Crystal & Symmetry & Theory & Shear modulus [GPa] & Young's modulus [GPa] \\
\hline
In$_4$CdP$_4$Se & R3m & r2SCAN+rVV10 & 29 & 76 \\